YSi2 (space group P6/mmm), Re substituting for Y, 25% Re / DFT-r2SCAN / density of states within about 0.4 eV of the Fermi level: 0.385 states/eV per atom